First-principles data

Task: estimate the PET-OMat-S (machine-learned potential) result for an InGaSb2(1 0 0) slab (space group No. 31) (film 4.4 angstroms in thickness).
Answer: surface formation energy 0.3 J/m2

Task: estimate the PBE result for a zinc-blende mercury(II) telluride(1 1 0) slab (film 13.8 angstroms in thickness).
Answer: VBM depth below vacuum 4.8 eV
As measured, HgTe (F-43m) has an ionisation energy of 5.5 eV (photoelectric threshold).

Q: What does PBE+D3 give for a HgZnTe2(11-20) slab (space group No. 160) (film 6.7 angstroms in thickness)?
A: The VBM depth below vacuum is 5.0 eV.

Q: What does HSE06@PBE give for a GaAlO3(0001) slab (space group No. 148) (film 17.9 angstroms in thickness)?
A: The CBM depth below vacuum is 2.6 eV.